When SnGe$_3$Te$_4$ in R$\bar{3}$m is calculated with PBE, the lowest zone-centre optic mode frequency (negative when imaginary) is -85.56 1/cm.

When Ta$_2$S$_5$ in C2/m is calculated with RPBE, the lowest zone-centre optic mode frequency (negative when imaginary) is -96.42 1/cm.

We ran SevenNet-0 (machine-learned potential) on Ti5NbN6 in P-3m1 and found that its lowest zone-centre optic mode frequency (negative when imaginary) is 92.69 1/cm.

When Cd$_2$MgWO$_6$ in I4/m is calculated with r2SCAN, the lowest zone-centre optic mode frequency (negative when imaginary) is -182.0 1/cm.